formula  system  theory  remark  O K-edge onset energy (σ = 0.25 Mb) [eV]  centroid energy of the O K-edge absorption spectrum between 528 and 548 eV [eV]  photon energy of the 1st of 4 absorption maxima at the oxygen K edge [eV]  absorption peak position E_peak at the O K edge (peak 2 of 4) [eV]  energy of the 3rd of 4 absorption maxima at the oxygen K edge [eV]  O K-edge XANES peak energy (peak 4 of 4) [eV]
InGaZnO4 with an amorphous structure  O atom (neighbours Ga at 1.88 Å (which has 5 O), Zn at 1.93 Å (5 O), In at 2.13 Å (6 O)), defect-free, quenched sample 7, 1 eV broadening, energy scale calibrated to ZnO's measured peak  r²SCAN with half a core hole  such values missed their lab check; a learned potential made the glass  531.50  539.10  534.9  538.2  541.2  547.0